Simulation summary

* tetragonal ZnHf5 in P4/mmm: r2SCAN meta-GGA D(E) averaged from about 0.2 eV below to about 0.2 eV above E_F 1.064 states/eV per atom
* tetragonal Pt4Ta in I4/m: r2SCAN meta-GGA D(E) averaged from about 0.2 eV below to about 0.2 eV above E_F 0.984 states/eV per atom
* AlCoIr2, (11-20) slab, about 8 Å thick, with Ag for the outermost Al: DFT (PBEsol) D(E) averaged from about 0.2 eV below to about 0.2 eV above E_F 1.125 states/eV per atom, spin polarization around the Fermi energy -20.02 %, highest spin moment of any atom 1.565 Bohr magnetons
* tetragonal Al2Ga2Mg in I4/mmm, (100) slab, 6.2 Å film: r2SCAN meta-GGA D(E) averaged from about 0.2 eV below to about 0.2 eV above E_F 0.340 states/eV per atom
* tetragonal Al3AgCo2 in P4/mmm, (110) slab, 4.0 Å film: HSE06 hybrid DFT D(E) averaged from about 0.2 eV below to about 0.2 eV above E_F 0.312 states/eV per atom, spin polarization around the Fermi energy -36.82 %, highest spin moment of any atom 1.639 Bohr magnetons
* BaAl2Sn2 in P4/nmm, (100) surface, 7.6 Å film: DFT (PBEsol) (remark: doubtful) D(E) averaged from about 0.2 eV below to about 0.2 eV above E_F 0.355 states/eV per atom
* Sc5SnTe5 in C2/m, (100) surface, 6.1 Å film: r2SCAN meta-GGA D(E) averaged from about 0.2 eV below to about 0.2 eV above E_F 0.444 states/eV per atom
* hexagonal Nb2CN in P-6m2, (11-20) slab, 4.5 Å film: DFT (PBEsol) D(E) averaged from about 0.2 eV below to about 0.2 eV above E_F 0.771 states/eV per atom
* monoclinic AgMoZr6 in C2/m, (100) slab, 4.7 Å film: DFT (PBEsol) D(E) averaged from about 0.2 eV below to about 0.2 eV above E_F 1.190 states/eV per atom
* SnGe2 in Cmcm, (001) surface, 6.9 Å film, hydrogen-capped: DFT (PBEsol) D(E) averaged from about 0.2 eV below to about 0.2 eV above E_F 0.044 states/eV per atom
* Au3O4 in P21/c, (010) surface, 13.6 Å film: r2SCAN-L D(E) averaged from about 0.2 eV below to about 0.2 eV above E_F 0.616 states/eV per atom
* hexagonal PtTe2 in P63mc, 2D form, 2 layers: LDA (VWN) D(E) averaged from about 0.2 eV below to about 0.2 eV above E_F 0.340 states/eV per atom
* NbMoS2Se2 in Cm, sheet, 2 layers: HSE06+D3(BJ) D(E) averaged from about 0.2 eV below to about 0.2 eV above E_F 0.333 states/eV per atom
* tetragonal CuRhZrSi2 in I-4m2: HSE06 hybrid DFT D(E) averaged from about 0.2 eV below to about 0.2 eV above E_F 0.347 states/eV per atom
* rhombohedral TaZr2Se6 in R-3: DFT-LDA (remark: doubtful: the average over energy may be far from the value at the Fermi level itself, and can even change the other way) D(E) averaged from about 0.2 eV below to about 0.2 eV above E_F 0.418 states/eV per atom
* Ta5Mo2 in C2/m, (001) surface, 21.5 Å film: DFT (PBEsol) D(E) averaged from about 0.2 eV below to about 0.2 eV above E_F 0.863 states/eV per atom